Crystal, Symmetry, Functional, Result
CuMgMo2N3, Pc, r²SCAN, volume per atom 10 Å³ per atom
Zn3Bi, Cmcm, r2SCAN+rVV10, D_calc 8.23 g/cc; signed distance to the hull of all other phases (positive above) 213 meV/atom; atomisation energy per atom 1.69 eV/atom; total DOS at the Fermi energy 0.34 per eV per atom